Calculations on Ba₂CaBi₂ [Cmc2₁, No. 36] with r²SCAN+rVV10 shifted to the HSE06 gap yield a theoretical absorption onset relative to the band gap of 0.13 eV, a direct absorption onset at α = 10 μm⁻¹ of 2.16 eV, an optical absorption coefficient for vertical transitions at a wavelength of 589 nm of 7.9 per μm and an ideal solar cell efficiency η (thickness L = 0.5 μm, direct absorption) of 28.1 %.
Calculations on K₂La₄Cu₄S₉ [C2/m, No. 12] with r²SCAN shifted to the HSE06 gap yield a theoretical absorption onset relative to the band gap of 0.78 eV, a direct absorption onset at α = 10 μm⁻¹ of 3.14 eV, an optical absorption coefficient for vertical transitions at a wavelength of 589 nm of 0.35 per μm and an ideal solar cell efficiency η (thickness L = 0.5 μm, direct absorption) of 10.3 %.
With r²SCAN shifted to the HSE06 gap, we obtain for Sc₂PdPtSb₂ [Pm, No. 6] a theoretical absorption onset relative to the band gap of 0.82 eV, a direct absorption onset at α = 10 μm⁻¹ of 1.56 eV, an optical absorption coefficient for vertical transitions at a wavelength of 589 nm of 31 per μm and an ideal solar cell efficiency η (thickness L = 0.5 μm, direct absorption) of 10.0 %.
With r²SCAN shifted to the HSE06 gap, we obtain for SrZn₂N₂ [P3̄m1, No. 164] a theoretical absorption onset relative to the band gap of 0.03 eV, a direct absorption onset at α = 10 μm⁻¹ of 3.02 eV, an optical absorption coefficient for vertical transitions at a wavelength of 589 nm of 5.3 per μm and an ideal solar cell efficiency η (thickness L = 0.5 μm, direct absorption) of 28.2 %.
Calculations on BaSr4Te5 [I4/mmm] with r²SCAN shifted to the HSE06 gap+SOC yield a theoretical absorption onset relative to the band gap of 0.64 eV, a direct absorption onset at α = 10 μm⁻¹ of 3.21 eV, an optical absorption coefficient for vertical transitions at a wavelength of 589 nm of 0.026 per μm and an ideal solar cell efficiency η (thickness L = 0.5 μm, direct absorption) of 8.9 %.
With r²SCAN shifted to the HSE06 gap, we obtain for SrPbCdO4 [P2/m] a theoretical absorption onset relative to the band gap of 0.43 eV, a direct absorption onset at α = 10 μm⁻¹ of 3.11 eV, an optical absorption coefficient for vertical transitions at a wavelength of 589 nm of 0.00 per μm and an ideal solar cell efficiency η (thickness L = 0.5 μm, direct absorption) of 10.2 %.
Calculations on Ba3Al2P4 [Pnma] with r²SCAN+rVV10 shifted to the HSE06 gap yield a theoretical absorption onset relative to the band gap of 0.15 eV, a direct absorption onset at α = 10 μm⁻¹ of 2.67 eV, an optical absorption coefficient for vertical transitions at a wavelength of 589 nm of 0.43 per μm and an ideal solar cell efficiency η (thickness L = 0.5 μm, direct absorption) of 17.8 %.
With r²SCAN shifted to the HSE06 gap+SOC, we obtain for Rb₃K₂NpS₆ [C2/m, No. 12] a theoretical absorption onset relative to the band gap of 0.01 eV, a direct absorption onset at α = 10 μm⁻¹ of 2.41 eV, an optical absorption coefficient for vertical transitions at a wavelength of 589 nm of 0.32 per μm and an ideal solar cell efficiency η (thickness L = 0.5 μm, direct absorption) of 23.9 %.